Calculated properties

Compound & Space group & Case & Functional & Result \\
\hline
Ca3 Se4 Sn1 & Cmmm & neutral O interstitial (O$_{i}$), 32-atom cell, from the pure elements & PBEsol & formation energy -0.98 eV \\
O4 Sn1 Sr2 & Cmce & Sr-site Ca (CaSr), 1 in 8 & r²SCAN & lattice parameter along the a axis 5.706 Å; unit-cell parameter b 12.56 Å; c-axis lattice parameter 5.762 Å; doped-site bond distance d$_{avg}$, averaged over the 8 nearest neighbours 2.679 Å; ΔV$_{atom}$/V$_{atom}$ -0.799 % \\